First-principles data

Calculations on an adlayer of NH on Ru/Si-terminated CsCl-type RuSi(110) (0.97 nm² cell) with rev-vdW-DF2 (remark: the surface itself rearranges) yield a work function at a coverage of 16.5 per nm² of 3.01 eV and an average QTAIM (Bader) charge per adsorbate at 16.5 nm⁻² of -1.27 e.

With r2SCAN-D4//ωB97X-D3(BJ), we obtain for gaseous S(O)H (name: hydridooxosulfur) (remark: not checked against measurements) an ionisation energy (vertical) of 10.33 eV, an adiabatic ionization potential of 10.25 eV, a vertical electron affinity (VEA) of 0.94 eV and a first VDE of the corresponding monoanion of 1.16 eV.

With r2SCAN+rVV10, we obtain for TaF5 adsorbed on Ir(111), with a quarter layer of O in fcc hollows (2×2) (coverage 0.98 per nm², intact) (remark: a bond of the surface opens) a surface distortion energy of 1.86 eV, a distortion energy of the adsorbate, E_dist,ads of 2.42 eV, an interaction energy of the deformed adsorbate and surface of -5.81 eV, a ΔEc,nl on adsorption (nonlocal dispersion term) of -0.45 eV, a ΔZPE_ads of 0.02 eV and a highest adsorbate harmonic frequency of 803 cm⁻¹.

With r2SCAN+rVV10, we obtain for AlMe3/Si(110):H with one H on every top Si atom (adsorbed as the whole molecule, 0.80 per square nanometre) (remark: not checked against measurements) a binding energy relative to ½ Al2Me6(g) (negative = more stable than the free dimer) of 0.11 eV.